Computed values

La3Pd2Ga9 (Immm) by DFT (r2SCAN) -> ħω_p (intraband, unscreened) 2.94 eV, lowest principal unscreened plasma frequency 2.66 eV, lowest-energy plasmon 13.62 eV, solar absorptance of an opaque sample 40 %, luminous transmittance of a 10 nm thick film 17 %, width of the hyperbolic frequency range 0.00 eV
NbCu3Zn2 (P4/mmm) by DFT (r2SCAN) -> ħω_p (intraband, unscreened) 6.61 eV, lowest principal unscreened plasma frequency 4.75 eV, lowest-energy plasmon 14.13 eV, plasmonic FOM (−Re ε/Im ε) at 633 nm 1.1, solar absorptance of an opaque sample 29 %, luminous transmittance of a 10 nm thick film 42 %